{"compound": "KRhSe2", "space_group": "R3m", "system": "(0001) in-plane biaxial strain of +3%", "method": "r2SCAN meta-GGA", "lowest optical phonon at the zone centre (negative if imaginary) [cm⁻¹]": 99.23}
{"compound": "Sr2GeO4", "space_group": "P21/c", "method": "r²SCAN+D3(BJ)", "volume [Å³ per atom]": 14.7}
{"compound": "TaNbPd2", "space_group": "P4/mmm", "method": "r²SCAN+SOC", "density of states within about 0.2 eV of the Fermi level [states/eV per atom]": 0.758}
{"compound": "Pt2GeO6", "space_group": "C2/m", "method": "r²SCAN+rVV10", "density [g/cm³]": 9.019, "mean distance to the nearest neighbour [Å]": 1.963, "lattice constant a [Å]": 12.25, "lattice constant b [Å]": 3.025, "lattice constant c [Å]": 5.577, "β of the conventional cell [°]": 95.37}